Computed values

Compound	Symmetry	Functional	Total magnetic moment per atom [μB/atom]
Sr3H2(BH4)2F2	C2/m	r2SCANh	0.0
UCu4Au	F-43m	r²SCAN	0.0
BaBe2O3	R3	r2SCAN+rVV10	0.0
YSI	R-3m	HSE06+D3	0.0